DFT results

Fe2TeO6 (space group P42/mnm), spins alternating (100) planes by DFT-PBE (remark: doubtful: it includes the strain energy of another functional's geometry) -> E − E_FM (reference started ferromagnetic) -2.69 meV per Fe atom
Fe3GaB (space group Pm-3m), no spin by PW91 -> E − E_FM (reference started ferromagnetic) 185.7 meV per Fe atom
Na2FeO4 (space group Cmcm), spins alternating (001) planes by LDA+U (remark: doubtful: it includes the strain energy of another functional's geometry) -> E − E_FM (reference started ferromagnetic) -9.55 meV per Fe atom
RbFe2Bi2 (space group I4/mmm), no spin by DFT-PBE (remark: doubtful: it includes the strain energy of another functional's geometry) -> E − E_FM (reference started ferromagnetic) 519.1 meV per Fe atom
FeB (space group Pnma), no spin by DFT-r2SCAN (remark: doubtful: it includes the strain energy of another functional's geometry) -> E − E_FM (reference started ferromagnetic) 287.1 meV per Fe atom
FeTa2O6 (space group P42/mnm), no spin by DFT-PBEsol -> E − E_FM (reference started ferromagnetic) 626.5 meV per Fe atom
LaBiFe2O6 (space group R32), spins alternating (0001) planes by LAK (remark: doubtful: it includes the strain energy of another functional's geometry) -> E − E_FM (reference started ferromagnetic) -710.2 meV per Fe atom
Fe2PtPd (space group Pmm2), no spin by DFT-r2SCAN (remark: doubtful: it includes the strain energy of another functional's geometry) -> E − E_FM (reference started ferromagnetic) 1417 meV per Fe atom
SbFeO3 (space group R3c), no spin by DFT-PBEsol (remark: doubtful: it includes the strain energy of another functional's geometry) -> E − E_FM (reference started ferromagnetic) 130.9 meV per Fe atom
goethite (HFeO2) (space group Pnma), no spin by DFT-PBE (remark: doubtful) -> E − E_FM (reference started ferromagnetic) -109.9 meV per Fe atom
FeSiO3 (space group C2/c), spins alternating (001) planes by revTPSS (remark: doubtful: it includes the strain energy of another functional's geometry) -> E − E_FM (reference started ferromagnetic) 101.8 meV per Fe atom
LiFePO4 (space group I-4), no spin by DFT-r2SCAN -> E − E_FM (reference started ferromagnetic) 3249 meV per Fe atom
W2Fe4ZnSn (space group R-3m), spins alternating (10-10) planes by DFT-r2SCAN (remark: doubtful: it includes the strain energy of another functional's geometry) -> E − E_FM (reference started ferromagnetic) -57.03 meV per Fe atom
Fe2Pt3 (space group R-3m), spins alternating (11-20) planes by PW91 (remark: doubtful: it includes the strain energy of another functional's geometry) -> E − E_FM (reference started ferromagnetic) -103.7 meV per Fe atom
BaRbFe4As4 (space group Cmmm), spins alternating (001) planes by DFT-r2SCAN (remark: doubtful: it includes the strain energy of another functional's geometry) -> E − E_FM (reference started ferromagnetic) -359.1 meV per Fe atom
Sr2Fe2O5 (space group P4/mmm), no spin by DFT-PBEsol (remark: doubtful: it includes the strain energy of another functional's geometry) -> E − E_FM (reference started ferromagnetic) 919.3 meV per Fe atom